{"formula": "Al at the Σ5 (210)[001] symmetric tilt grain boundary in fcc Rh", "case": "substituting on the most compressed Rh site, one solute atom per 0.81 nm²", "xc": "DFT (r2SCAN)", "remark": "this method missed its lab check", "segregation energy ΔE_seg from a bulk Rh substitutional site (negative if bound) [eV]": -0.08}